With r²SCAN+rVV10, we obtain for a hexagonal wurtzite Ga0.67Sc0.33N(0001) slab between the N-terminated (111) surfaces of two ZrN electrodes shorted together (8 cation planes thick, ordered alloy with zigzag chains of the rarer cation, rock-salt ZrN strained to fit the film, abrupt single-domain model) (remark: not checked against measurements; an electrode reconstructed) a through-thickness electric field in the film (positive along P, negative against it) of -8.6 MV/cm. With RPBE on r²SCAN+rVV10 geometries, we obtain for a short-circuited W(110)/Hf0.5Zr0.5O2(001)/W(110) capacitor with a polar Pca2_1 film (8 cation planes thick, ordered alloy, bcc W strained to fit the film, abrupt single-domain model, polarization counted from cubic fluorite, with 1/2 N added for each outermost cation at its top interface, polarized toward the top interface) (remark: not checked against measurements) a through-thickness electric field in the film (positive along P, negative against it) of 2.2 MV/cm.